Calculated properties

Ga4TaNb3O16 (C2, #5) (-3.6% uniaxial strain along [001]) was studied in HSE06, where its lattice constant a equals 9.104 Å, its lattice parameter b equals 11.24 Å, its unit cell dimension c equals 6.485 Å, its mass per unit volume equals 6.628 g/cm^3, its average nearest-neighbor distance equals 1.903 Å and its shortest Nb–neighbor distance in the first coordination shell equals 1.881 Å. AuGaSTe (Cc, #9) was studied in HSE06, where its electron effective mass m* equals 0.34 m0. CdHg2ZnTe4 (I-4) (-0.8% biaxial strain in the (001) plane) was studied in r2SCAN, where its cell volume per atom equals 33.4 Å^3/atom. Mg4IrPtAl2 (P-6m2, #187) (+2% biaxial strain in the (0001) plane) was studied in SCAN+rVV10, where its cell volume per atom equals 17.5 Å^3/atom. Mg4ZnHgAs4 (P3m1, #156) (-4.5% uniaxial strain along [0001]) was studied in HSE06, where its calculated bandgap energy equals 0.56 eV. C10H24P2O4 (C2/m, #12) was studied in r2SCAN+D3(BJ) (remark: doubtful: the cell isn't fully relaxed), where its electron effective mass m* equals 1.98 m0. Within PBEsol, chalcopyrite CdGeAs2 (+0.75% biaxial strain in the (110) plane) is found to have a cell volume per atom of 25.2 Å^3/atom. Within PET-OMat-S (machine-learned potential), ScAlSi2 (P-3m1, #164) is found to have an incompressibility of 83 GPa.